First-principles data

amorphous SiO2 with 4.1 OH per nm², tetrakis(dimethylamido)hafnium adsorbed on a full inhibitor layer of trimethoxy(propyl)silane (bound by Si(nPr)(OMe)3 + H* → SiC5H13O2* + CH4O; 2.8 per nm²), 1.45 nm² cell, gas at 10 Pa / transition-state theory on r²SCAN+rVV10 (remark: not checked against measurements; one patch of a glass that a learned potential made; the slab has a lower form; with estimated vibrations) / log10 of the equilibrium fractional coverage by the intact molecule at 250 °C, ignoring reactions -9.5